First-principles data

Compound & Space group & Case & Method & Theoretical minimum direct band gap [eV] \\
\hline
CaZrGeO5 & C2/c & -1.6% equibiaxial strain in (001) & DFT-HSE06 & 5.806 \\
Rb2Mg2PBi & P4mm & on the lattice of K2Mg2PBi & B3PW91 & 2.022 \\